{"formula": "CrFe2Si3", "sg": "Cmmm, orthorhombic", "xc": "PBEsol", "mass density [g cm⁻³]": 5.189, "nearest-neighbor distance averaged over all atoms [angstrom]": 2.382, "cell length a [angstrom]": 4.803, "unit-cell parameter b [angstrom]": 8.575, "c [angstrom]": 3.853, "average Cr-site bond length (10 nearest neighbors) [angstrom]": 2.428}